Q: What does r²SCAN give for Cr4InAgS8 thiospinel?
A: The Curie point is 90 K, the T_MFA is 252 K, the Curie-Weiss temperature θ_CW is 252 K, the bandwidth of the spin-wave dispersion is 68 meV, the spin-wave exchange stiffness D is 26 meV Å² and the exchange stiffness is 0.47 pJ/m.

Task: estimate the r²SCAN result for GaPd2Mg3 [P4/mmm].
Answer: unscreened plasma frequency 7.01 eV, root-mean-square Fermi velocity 10.1 ×10⁵ m/s, bulk resistivity × electron mean free path 10.7 ×10⁻¹⁶ Ω m², plasma frequency along the direction where it is lowest 6.55 eV, largest intraband plasma frequency 7.22 eV and ρλ product along the best axis 9.81 ×10⁻¹⁶ Ω m²

Task: estimate the r2SCAN+rVV10 result for SnMnCuTe3 [P21/m].
Answer: V/N 26.6 A^3/atom

Task: estimate the r²SCAN result for Sc6AsN2S3 [C2/m].
Answer: reflection dip wavelength λ_dip 460 nm and reflectance at the dip 23 %

Task: estimate the HSE06 result for Be2ICl3 [Cm].
Answer: computed band gap 6.50 eV

Q: What does r2SCAN+U give for brackebuschite (Pb2MnV2O9H)?
A: The V 3d orbital occupancy per atom is 2.9, the vanadium 3d band centre (filled states only, valence band top at zero) is -3.86 eV, the O 2p orbital occupancy per atom is 4.9, the oxygen 2p band centre (filled states only, valence band top at zero) is -3.13 eV, the H 1s orbital occupancy per atom is 0.3 and the hydrogen 1s band centre (filled states only, valence band top at zero) is -7.02 eV.

Q: What does r²SCAN give for NbRuP [Pnma]?
A: The 450 nm reflectance is 56 %, the 550 nm reflectance is 56 %, the 633 nm reflectance is 57 % and the 650 nm reflectance is 57 %.

Task: estimate the r²SCAN result for In3Au2Ca3 [P-62m].
Answer: rigidity modulus 22.5 GPa, Young's modulus of elasticity 58.8 GPa, Poisson ratio (ν) 0.30, crystal density 7.03 g cm⁻³, B 48.6 GPa and universal elastic anisotropy index 0.68

Task: estimate the r²SCAN result for CdRh3Zr2 [P-3m1].
Answer: imaginary part of the dielectric constant due to interband transitions at 3 eV 16 and imaginary part of the dielectric constant due to interband transitions at 5 eV 12

Q: What does r²SCAN give for Pd8Al21 [I41/a]?
A: The C11 is 212 GPa, the C12 is 93.6 GPa, the C13 is 82.6 GPa, the C33 is 192 GPa, the C44 is 61.6 GPa and the C66 is 52.7 GPa.

Q: What does r²SCAN give for Dy4Si2O7S3 [I41/amd] (remark: 4f levels left out)?
A: The E above hull is 0.0 meV atom⁻¹ and the crystal density is 6.58 g cm⁻³.
In the lab, it shows a density of 6.519 g/cm³ (tetragonal, calculated from X-ray cell).

Q: What does r2SCAN+rVV10 give for Ag3Te2 [P-421m]?
A: The color coordinate L* is 53, the color coordinate a* is -1, the colour coordinate b* is -10 and the C* (CIELAB color) is 10.